Task: estimate the r²SCAN result for Cu2Sn3GeTe6 (C2/m).
Answer: formation energy -0.10 eV atom⁻¹

Q: What does LDA give for Sr5BiPO2 (Cm) (remark: doubtful: it includes the strain energy of another functional's geometry)?
A: The formation energy is -1.88 eV atom⁻¹.

Q: What does r2SCAN+D4 give for C6H8I4Hg2N2 (P-1)?
A: The formation energy is -0.23 eV atom⁻¹.

Task: estimate the GAM result for Cd2PbSiBi4 (I-42m) (remark: doubtful: it includes the strain energy of another functional's geometry).
Answer: formation energy 0.27 eV atom⁻¹

Q: What does PBEsol give for La3LuIn4 (P4/mmm)?
A: The formation energy is -0.51 eV atom⁻¹.

Q: What does HSE06 give for Nb2CSb MAX phase (P63/mmc)?
A: The formation energy is -0.55 eV atom⁻¹.

Q: What does vdW-DF2 give for Ba2MgF6 (I4/mmm)?
A: The formation energy is -4.36 eV atom⁻¹.

Task: estimate the LDA result for Na2GaBO4 (I-4).
Answer: formation energy -2.27 eV atom⁻¹